Simulation summary

| Crystal | Space group | Case | Theory | Mean size of an atom's magnetic moment [μB] | Largest size of an atom's magnetic moment [μB] |
|---|---|---|---|---|---|
| hexagonal Co | P63/mmc, no. 194 | randomly placed interstitial H atoms, defect-to-lattice-site ratio 6.2:100, initial spin moments aligned parallel | LDA on PBEsol geometries | 1.40 | 1.57 |